| Crystal | Symmetry | Theory | Result |
|---|---|---|---|
| Sc3RhIn2 | Cmmm | r²SCAN | average Sc Bader charge 1.45 e; average Rh Bader charge -2.07 e; average In Bader charge -1.14 e |
| Ba2Cu3CmO6 | P4/mmm | r2SCAN+U | average Ba Bader charge 1.54 e; average Cu Bader charge 0.86 e; Bader partial charge averaged over Cm sites 2.10 e; average O Bader charge -1.29 e |